With PBEsol, we obtain for Si: silicon with 1 C, 1 F and 1 H added, and 3 Si removed, in charge state −1, structure 0e2451 an E_rel (start = 0) of -2.73 eV.